DFT results

| Compound | Symmetry | System | Functional | Remark | Result |
|---|---|---|---|---|---|
| orthorhombic MgZnSe2 | No. 33 | conduction electrons | HSE06 + spin-orbit coupling | - | 900 K Seebeck coefficient when doped to 1e+18 carriers per cubic centimeter -417 μV/K; 900 K Seebeck coefficient when doped to 1e+19 carriers per cubic centimeter -226 μV/K; 900 K Seebeck coefficient when doped to 1e+20 carriers per cubic centimeter -80 μV/K |
| triclinic CuScW2O8 | No. 2 | hole carriers | HSE06 + spin-orbit coupling | - | 900 K Seebeck coefficient when doped to 1e+18 carriers per cubic centimeter 774 μV/K; 900 K Seebeck coefficient when doped to 1e+19 carriers per cubic centimeter 575 μV/K; 900 K Seebeck coefficient when doped to 1e+20 carriers per cubic centimeter 378 μV/K; 900 K Seebeck coefficient when doped to 1e+21 carriers per cubic centimeter 183 μV/K |
| cubic Li2IrGa | No. 216 | conduction electrons | HSE06 + spin-orbit coupling | - | 900 K Seebeck coefficient when doped to 1e+18 carriers per cubic centimeter -10 μV/K; 900 K Seebeck coefficient when doped to 1e+19 carriers per cubic centimeter -10 μV/K; 900 K Seebeck coefficient when doped to 1e+20 carriers per cubic centimeter -10 μV/K; 900 K Seebeck coefficient when doped to 1e+21 carriers per cubic centimeter -9 μV/K |
| tetragonal Ag2CuPTe4 | No. 82 | hole carriers | r²SCAN + spin-orbit coupling | The undoped crystal's own electrons and holes change the coefficient by 10 μV/K or more up to 10¹⁹ per cm³ at 300 K, up to 10²⁰ at 600 K and up to 10²⁰ at 900 K, and the second set's often at heavier doping and lower temperature too. Those values hang on the overlap, and on giving electrons and holes the same relaxation time. r2SCAN can close a real gap. HSE06 gives these bands a gap of 0.37 eV | 900 K Seebeck coefficient when doped to 1e+18 carriers per cubic centimeter 30 μV/K; 900 K Seebeck coefficient when doped to 1e+19 carriers per cubic centimeter 38 μV/K; 900 K Seebeck coefficient when doped to 1e+20 carriers per cubic centimeter 103 μV/K; 900 K Seebeck coefficient when doped to 1e+21 carriers per cubic centimeter 102 μV/K |
| defect chalcopyrite CdAl2S4 | - | hole carriers | r²SCAN + spin-orbit coupling | - | 900 K Seebeck coefficient when doped to 1e+18 carriers per cubic centimeter 859 μV/K; 900 K Seebeck coefficient when doped to 1e+19 carriers per cubic centimeter 661 μV/K; 900 K Seebeck coefficient when doped to 1e+20 carriers per cubic centimeter 462 μV/K; 900 K Seebeck coefficient when doped to 1e+21 carriers per cubic centimeter 264 μV/K |
| rhombohedral CdGa4P4S | No. 160 | hole carriers | r²SCAN + spin-orbit coupling | - | 900 K Seebeck coefficient when doped to 1e+18 carriers per cubic centimeter 650 μV/K; 900 K Seebeck coefficient when doped to 1e+19 carriers per cubic centimeter 452 μV/K; 900 K Seebeck coefficient when doped to 1e+20 carriers per cubic centimeter 261 μV/K; 900 K Seebeck coefficient when doped to 1e+21 carriers per cubic centimeter 114 μV/K |
| orthorhombic RbSc3F10 | No. 51 | hole carriers | HSE06 + spin-orbit coupling | - | 900 K Seebeck coefficient when doped to 1e+18 carriers per cubic centimeter 803 μV/K; 900 K Seebeck coefficient when doped to 1e+19 carriers per cubic centimeter 605 μV/K; 900 K Seebeck coefficient when doped to 1e+20 carriers per cubic centimeter 406 μV/K; 900 K Seebeck coefficient when doped to 1e+21 carriers per cubic centimeter 201 μV/K |
| antiferroelectric KCN | - | conduction electrons | HSE06 + spin-orbit coupling | - | 900 K Seebeck coefficient when doped to 1e+18 carriers per cubic centimeter -740 μV/K; 900 K Seebeck coefficient when doped to 1e+19 carriers per cubic centimeter -542 μV/K; 900 K Seebeck coefficient when doped to 1e+20 carriers per cubic centimeter -347 μV/K; 900 K Seebeck coefficient when doped to 1e+21 carriers per cubic centimeter -177 μV/K |
| tetragonal Ag2BeSiS4 | No. 82 | hole carriers | r²SCAN + spin-orbit coupling | - | 900 K Seebeck coefficient when doped to 1e+18 carriers per cubic centimeter 811 μV/K; 900 K Seebeck coefficient when doped to 1e+19 carriers per cubic centimeter 613 μV/K; 900 K Seebeck coefficient when doped to 1e+20 carriers per cubic centimeter 415 μV/K; 900 K Seebeck coefficient when doped to 1e+21 carriers per cubic centimeter 220 μV/K |
| Sr3Sc2TeO9 | P-3m1 | electrons | r²SCAN + spin-orbit coupling | - | 900 K Seebeck coefficient when doped to 1e+18 carriers per cubic centimeter -764 μV/K; 900 K Seebeck coefficient when doped to 1e+19 carriers per cubic centimeter -566 μV/K; 900 K Seebeck coefficient when doped to 1e+20 carriers per cubic centimeter -368 μV/K; 900 K Seebeck coefficient when doped to 1e+21 carriers per cubic centimeter -170 μV/K |
| Mg(NO3)2·2H2O | P21/c | electrons | r²SCAN + spin-orbit coupling | - | 900 K Seebeck coefficient when doped to 1e+18 carriers per cubic centimeter -799 μV/K; 900 K Seebeck coefficient when doped to 1e+19 carriers per cubic centimeter -601 μV/K; 900 K Seebeck coefficient when doped to 1e+20 carriers per cubic centimeter -402 μV/K; 900 K Seebeck coefficient when doped to 1e+21 carriers per cubic centimeter -204 μV/K |
| orthorhombic Ca3In2As4 | No. 58 | conduction electrons | HSE06 + spin-orbit coupling | - | 900 K Seebeck coefficient when doped to 1e+18 carriers per cubic centimeter -455 μV/K; 900 K Seebeck coefficient when doped to 1e+19 carriers per cubic centimeter -286 μV/K; 900 K Seebeck coefficient when doped to 1e+20 carriers per cubic centimeter -176 μV/K |
| monoclinic CaSn5Te6 | No. 12 | conduction electrons | HSE06 + spin-orbit coupling | - | 900 K Seebeck coefficient when doped to 1e+18 carriers per cubic centimeter -152 μV/K; 900 K Seebeck coefficient when doped to 1e+19 carriers per cubic centimeter -405 μV/K; 900 K Seebeck coefficient when doped to 1e+20 carriers per cubic centimeter -249 μV/K; 900 K Seebeck coefficient when doped to 1e+21 carriers per cubic centimeter -104 μV/K |
| cubic Sr2NF | No. 227 | conduction electrons | r²SCAN + spin-orbit coupling | - | 900 K Seebeck coefficient when doped to 1e+18 carriers per cubic centimeter -529 μV/K; 900 K Seebeck coefficient when doped to 1e+19 carriers per cubic centimeter -333 μV/K; 900 K Seebeck coefficient when doped to 1e+20 carriers per cubic centimeter -158 μV/K |
| sinoite (Si2ON2) | - | conduction electrons | r²SCAN + spin-orbit coupling | - | 900 K Seebeck coefficient when doped to 1e+18 carriers per cubic centimeter -538 μV/K; 900 K Seebeck coefficient when doped to 1e+19 carriers per cubic centimeter -342 μV/K; 900 K Seebeck coefficient when doped to 1e+20 carriers per cubic centimeter -159 μV/K |
| orthorhombic Ba4InSbO8 | No. 65 | conduction electrons | HSE06 + spin-orbit coupling | - | 900 K Seebeck coefficient when doped to 1e+18 carriers per cubic centimeter -518 μV/K; 900 K Seebeck coefficient when doped to 1e+19 carriers per cubic centimeter -322 μV/K; 900 K Seebeck coefficient when doped to 1e+20 carriers per cubic centimeter -144 μV/K |
| RuSe2 | Pa-3 | electrons | r²SCAN + spin-orbit coupling | The undoped crystal's own electrons and holes change the coefficient by 10 μV/K or more up to 10¹⁸ per cm³ at 600 K and up to 10¹⁹ at 900 K, and the second set's often at heavier doping and lower temperature too. Those values hang on the gap, and on giving electrons and holes the same relaxation time. r2SCAN usually makes a gap too narrow. HSE06 gives these bands a gap of 1.24 eV | 900 K Seebeck coefficient when doped to 1e+18 carriers per cubic centimeter -206 μV/K; 900 K Seebeck coefficient when doped to 1e+19 carriers per cubic centimeter -214 μV/K; 900 K Seebeck coefficient when doped to 1e+20 carriers per cubic centimeter -128 μV/K |
| monoclinic NaCuO2 | No. 12 | conduction electrons | r²SCAN + spin-orbit coupling | The undoped crystal's own electrons and holes change the coefficient by 10 μV/K or more up to 10¹⁸ per cm³ at 600 K and up to 10¹⁹ at 900 K, and the second set's often at heavier doping and lower temperature too. Those values hang on the gap, and on giving electrons and holes the same relaxation time. r2SCAN usually makes a gap too narrow. HSE06 gives these bands a gap of 2.52 eV | 900 K Seebeck coefficient when doped to 1e+18 carriers per cubic centimeter -325 μV/K; 900 K Seebeck coefficient when doped to 1e+19 carriers per cubic centimeter -476 μV/K; 900 K Seebeck coefficient when doped to 1e+20 carriers per cubic centimeter -361 μV/K; 900 K Seebeck coefficient when doped to 1e+21 carriers per cubic centimeter -181 μV/K |
| C12H14O16Zn3 | P-1 | holes | HSE06 + spin-orbit coupling | The holes are so heavy that they may hop rather than move in bands, which the calculation assumes | 900 K Seebeck coefficient when doped to 1e+18 carriers per cubic centimeter 745 μV/K; 900 K Seebeck coefficient when doped to 1e+19 carriers per cubic centimeter 547 μV/K; 900 K Seebeck coefficient when doped to 1e+20 carriers per cubic centimeter 347 μV/K; 900 K Seebeck coefficient when doped to 1e+21 carriers per cubic centimeter 137 μV/K |
| orthorhombic BiCuSF2 | No. 63 | conduction electrons | r²SCAN + spin-orbit coupling | - | 900 K Seebeck coefficient when doped to 1e+18 carriers per cubic centimeter -600 μV/K; 900 K Seebeck coefficient when doped to 1e+19 carriers per cubic centimeter -403 μV/K; 900 K Seebeck coefficient when doped to 1e+20 carriers per cubic centimeter -220 μV/K; 900 K Seebeck coefficient when doped to 1e+21 carriers per cubic centimeter -103 μV/K |
| Dion–Jacobson CsBa2Nb3O10 | - | hole carriers | HSE06 + spin-orbit coupling | - | 900 K Seebeck coefficient when doped to 1e+18 carriers per cubic centimeter 754 μV/K; 900 K Seebeck coefficient when doped to 1e+19 carriers per cubic centimeter 555 μV/K; 900 K Seebeck coefficient when doped to 1e+20 carriers per cubic centimeter 359 μV/K; 900 K Seebeck coefficient when doped to 1e+21 carriers per cubic centimeter 180 μV/K |
| tetragonal MgHg4Te5 | No. 119 | conduction electrons | HSE06 + spin-orbit coupling | - | 900 K Seebeck coefficient when doped to 1e+18 carriers per cubic centimeter -137 μV/K; 900 K Seebeck coefficient when doped to 1e+19 carriers per cubic centimeter -112 μV/K |
| trigonal RbAu3Se2 | No. 164 | conduction electrons | HSE06 + spin-orbit coupling | - | 900 K Seebeck coefficient when doped to 1e+18 carriers per cubic centimeter -588 μV/K; 900 K Seebeck coefficient when doped to 1e+19 carriers per cubic centimeter -391 μV/K; 900 K Seebeck coefficient when doped to 1e+20 carriers per cubic centimeter -211 μV/K; 900 K Seebeck coefficient when doped to 1e+21 carriers per cubic centimeter -100 μV/K |
| orthorhombic BaCaPb | No. 62 | conduction electrons | HSE06 + spin-orbit coupling | - | 900 K Seebeck coefficient when doped to 1e+18 carriers per cubic centimeter -113 μV/K; 900 K Seebeck coefficient when doped to 1e+19 carriers per cubic centimeter -187 μV/K; 900 K Seebeck coefficient when doped to 1e+20 carriers per cubic centimeter -181 μV/K; 900 K Seebeck coefficient when doped to 1e+21 carriers per cubic centimeter -96 μV/K |